## mercury selenide (HgSe) (Pnma, No. 62), free-standing 2D crystal, N = 2 layers
rVV10 results
electron affinity: 4.78 eV

## MgHgS2 (Pna21), (010) surface, 12.2 Å film
DFT (r2SCAN) results
electron affinity: 4.15 eV

## barium selenide (BaSe3) (Cmcm, No. 63), (001) facet, film thickness 8.8 Å
DFT (r2SCAN) results
electron affinity: 3.64 eV

## zirconium lead oxide (ZrPbO4) (I41md, No. 109), (100) facet, film thickness 10.4 Å
DFT (PBEsol) results
electron affinity: 6.64 eV

## (100)-oriented In4GaAs2Sb3 surface (I-4m2, No. 119), film thickness 6.7 Å
r2SCAN+D3(BJ) results
electron affinity: 4.46 eV

## calcium lanthanum silver telluride (CaLaAgTe3) (P21/m, No. 11), (010) facet, film thickness 6.5 Å
DFT (r2SCAN) results
electron affinity: 3.80 eV

## KNa2P (Pmmn), (010) surface, 16.0 Å film
DFT (r2SCAN) results
electron affinity: 1.91 eV

## KNaZnO2 (C2/c), (001) surface, 4.4 Å film
DFT (PBEsol) results
electron affinity: 1.85 eV

## (100)-oriented Zn3STe2 surface (Imm2, No. 44), film thickness 12.4 Å
DFT (PBEsol) results
electron affinity: 3.57 eV

## (010)-oriented orthorhombic YbF3 surface, film thickness 16.9 Å
DFT (PBEsol) results
remark: 4f levels left out
electron affinity: 2.32 eV

## cadmium mercury selenide (Cd4HgSe5) (R3m, No. 160), (11-20) facet, film thickness 8.6 Å
DFT (LDA) results
electron affinity: 4.67 eV

## (010)-oriented Ca3SiO4Br2 surface (P-1, No. 2), film thickness 14.6 Å
PBEsol+D3 results
electron affinity: 1.62 eV

## BiSO (I4/mmm), (100) surface, 3.9 Å film
r2SCAN+D3(BJ)-ATM results
electron affinity: 3.36 eV

## Ga4P3Sb (I-42m), (100) surface, 11.2 Å film
rev-vdW-DF2 results
electron affinity: 4.66 eV

## (11-20)-oriented Mg2Cd2S3Te surface (P3m1, No. 156), film thickness 10.5 Å
r2SCAN+D3(BJ) results
electron affinity: 3.55 eV

## (100)-oriented ZnSeF surface (C2, No. 5), film thickness 6.8 Å
hybrid DFT (HSE06) results
electron affinity: 4.81 eV

## RbBS2, thin film exposing the (11-20) face, thickness: approx. 8 Å
vdW-DF-C09 results
electron affinity: 1.16 eV

## (100)-oriented CdZn4S2Se3 surface (Imm2, No. 44), film thickness 5.9 Å
hybrid DFT (HSE06) results
electron affinity: 3.46 eV

## K2HOBr (P21/m), (010) surface, 6.3 Å film
hybrid DFT (HSE06) results
electron affinity: 1.25 eV

## titanium iridium oxide (TiIrO4) (I41md, No. 109), (110) facet, film thickness 9.3 Å
v2-sregTM results
electron affinity: 6.53 eV

## (100)-oriented α-Mg2C3 surface, film thickness 15.8 Å
HSE12s results
electron affinity: 3.11 eV

## potassium samarium fluoride (KSmF4) (Pnma, No. 62), (001) facet, film thickness 7.7 Å
HSEsol results
electron affinity: 2.34 eV

## (100)-oriented Ga5PAs4 surface (I-4m2, No. 119), film thickness 7.9 Å
DFT (r2SCAN) results
electron affinity: 3.95 eV

## Li2WO4-IV (C2/c), (100) surface, 9.8 Å film
vdW-DF-C09 results
electron affinity: 2.07 eV

## LiO2Cl, free-standing 2D crystal
DFT (PBEsol) results
electron affinity: 1.73 eV

## PtSiS, thin film exposing the (100) face, about 9 Å thick, with selenium in place of the outermost sulfur
MS-B86bl results
electron affinity: 4.53 eV

## magnesium silver gallium selenide (Mg2AgGaSe4) (I-42m, No. 121), (100) facet, film thickness 8.9 Å
hybrid DFT (HSE06) results
electron affinity: 4.49 eV

## (010)-oriented Ag2HgGeS3Te surface (Cm, No. 8), film thickness 4.0 Å
DFT (r2SCAN) results
electron affinity: 3.97 eV

## Sc-Nb-Pt-Sn compound ScNbPt2Sn2 (Pmn21, No. 31), (100) facet, film thickness 4.4 Å
hybrid DFT (HSE06) results
electron affinity: 3.94 eV

## (010)-oriented Mg6S5Se surface (C2/m, No. 12), film thickness 5.5 Å
WC results
electron affinity: 3.98 eV

## (101)-oriented Tl2PtCl4Br2 surface (I4/mmm, No. 139), film thickness 5.7 Å
HISS results
electron affinity: 4.50 eV

## potassium thallium iodide (KTlI2) (R-3m, No. 166), (11-20) facet, film thickness 4.9 Å
DFT (r2SCAN) results
electron affinity: 1.70 eV